{"compound": "SnAg4In3", "space_group": "P-6m2", "method": "r2SCAN", "V/N [Å³ per atom]": 21.5}